Computed values

1. Al₂Sb₃F₁₅ (R3, #146): r2SCAN density ρ 3.95 g cm⁻³, E_compound − E_competing phases 64 meV/atom, E_coh 4.37 eV atom⁻¹
2. TiFeRh₂ (Fm3̄m, #225): r2SCAN density ρ 9.22 g cm⁻³, E_compound − E_competing phases 85 meV/atom, E_coh 5.59 eV atom⁻¹, N(EF) 1.05 per eV per atom
3. MgCd2FeSn2O8 (C2/m): r²SCAN+U density ρ 6.19 g cm⁻³, E_compound − E_competing phases 6 meV/atom
4. Fe₃NbO₆ (Cc, #9): r2SCAN density ρ 5.24 g cm⁻³, E_compound − E_competing phases 87 meV/atom, E_coh 5.68 eV atom⁻¹
5. BeFe(SCN)₄ (P2/m, #10): r²SCAN+rVV10 density ρ 2.42 g cm⁻³, E_compound − E_competing phases 364 meV/atom, E_coh 5.02 eV atom⁻¹
6. W₃Se₅S₅ (P1, #1): r²SCAN+rVV10 density ρ 6.19 g cm⁻³, E_compound − E_competing phases 28 meV/atom, E_coh 4.73 eV atom⁻¹
7. BaNi₂Cu₂Au₂ZnSn₂ (Imm2, #44): r2SCAN density ρ 9.42 g cm⁻³, E_compound − E_competing phases 52 meV/atom, E_coh 3.73 eV atom⁻¹, N(EF) 0.46 per eV per atom
8. PbNiO3 (Fd-3m): r2SCAN density ρ 8.81 g cm⁻³, E_compound − E_competing phases 240 meV/atom, E_coh 4.05 eV atom⁻¹, N(EF) 0.49 per eV per atom
9. ScHfMn₃Co (Cm, #8): r2SCAN density ρ 8.21 g cm⁻³, E_compound − E_competing phases 47 meV/atom, E_coh 4.31 eV atom⁻¹, N(EF) 0.80 per eV per atom
10. Nb₃SiC (Cmcm, #63): r2SCAN density ρ 7.35 g cm⁻³, E_compound − E_competing phases -1 meV/atom, E_coh 7.03 eV atom⁻¹, N(EF) 0.44 per eV per atom
11. BaLaNbO₅ (P1, #1): r2SCAN density ρ 6.29 g cm⁻³, E_compound − E_competing phases 36 meV/atom, E_coh 6.66 eV atom⁻¹
12. NiSnTe₃ (Pnma, #62): r²SCAN+rVV10 density ρ 7.07 g cm⁻³, E_compound − E_competing phases 115 meV/atom, E_coh 3.32 eV atom⁻¹, N(EF) 0.43 per eV per atom